{"compound": "IrRu2", "space_group": "P63/mmc", "method": "DFT-r2SCAN", "density [g/cm³]": 15.90, "mean distance to the nearest neighbour [Å]": 2.635, "lattice constant a [Å]": 2.712, "lattice constant c [Å]": 12.93, "mean distance from the Ir site to its 12 nearest neighbours [Å]": 2.702}
{"compound": "AsMgSb", "space_group": "I212121", "method": "DFT-HSE06", "density [g/cm³]": 4.502, "mean distance to the nearest neighbour [Å]": 2.650, "lattice constant a [Å]": 4.818, "lattice constant b [Å]": 7.786, "lattice constant c [Å]": 8.693, "mean distance from As to its 4 nearest neighbours [Å]": 2.653}